LDA predicts that LaYSbO2 in I4mm, #107 (remark: doubtful: it includes the strain energy of another functional's geometry) has an enthalpy of formation of -2.96 eV per atom. rSCAN predicts that SrPdAg in P-6m2, #187 (remark: doubtful: it includes the strain energy of another functional's geometry) has an enthalpy of formation of -0.40 eV per atom. HSE06 predicts that BaCu2B2 in I4/mmm, #139 (remark: doubtful: it includes the strain energy of another functional's geometry) has an enthalpy of formation of 0.37 eV per atom. PBEsol predicts that CrWCl2F4 in C2/m, #12 has an enthalpy of formation of -1.75 eV per atom. r²SCAN+rVV10 gives MgHgSn2As3P in P1, #1 (remark: doubtful: it includes the strain energy of another functional's geometry) an enthalpy of formation of -0.21 eV per atom. vdW-DF gives LiYRhAs in F-43m, #216 an enthalpy of formation of -0.76 eV per atom. r²SCAN+SOC predicts that Cu6SnGe in P-6m2 has an enthalpy of formation of 0.04 eV per atom. LAK gives B5N4P in I-4, #82 (remark: doubtful: it includes the strain energy of another functional's geometry) an enthalpy of formation of -0.73 eV per atom. r2SCAN predicts that TiIrNiGe in I-4m2, #119 has an enthalpy of formation of -0.57 eV per atom. MACE-MPA-0 (machine-learned potential) gives Hg4ZnSe4Te in Imm2, #44 an enthalpy of formation of -0.28 eV per atom. HSE06 predicts that HfZr4Cu in P4/mmm, #123 has an enthalpy of formation of 0.00 eV per atom. rev-vdW-DF2 gives K2MgGeSe2S2 in C2, #5 an enthalpy of formation of -1.08 eV per atom. MACE-MPA-0 (machine-learned potential) gives Mg4S2SeTe in I-42m, #121 an enthalpy of formation of -1.22 eV per atom. PBEsol predicts that HfPb2GeO8 in Immm has an enthalpy of formation of -1.68 eV per atom. PBEsol predicts that La2GaTe in Cmcm, #63 has an enthalpy of formation of -1.07 eV per atom. HSE06 predicts that BaRaPdO3 in C2/c, #15 has an enthalpy of formation of -1.97 eV per atom. HSE06 predicts that BaCd2AgZn in I4mm, #107 has an enthalpy of formation of -0.24 eV per atom. MACE-MPA-0 (machine-learned potential) predicts that PrNiB2 in Amm2 (remark: not the ground state; doubtful: it relaxed to a cell whose proportions differ from the given one's by over 8%) has an enthalpy of formation of -0.32 eV per atom. MS-PBEl gives Sc2MoAl5 in I4mm, #107 (remark: doubtful: it includes the strain energy of another functional's geometry) an enthalpy of formation of -0.32 eV per atom. optB86b-vdW gives BaAg2Pb2 in I4/mmm, #139 an enthalpy of formation of -0.27 eV per atom. r²SCAN-L predicts that In2Al3P4Sb in Cm, #8 (remark: doubtful: it includes the strain energy of another functional's geometry) has an enthalpy of formation of -0.48 eV per atom. PET-OMat-S+D3(BJ) (machine-learned potential) predicts that Te4Sb3AsSe2 in Cm, #8 has an enthalpy of formation of -0.16 eV per atom. PBEsol predicts that Ta4V4AlSn3 in P2/m has an enthalpy of formation of 0.02 eV per atom. GAM gives LaYO2 in R-3m an enthalpy of formation of -2.50 eV per atom.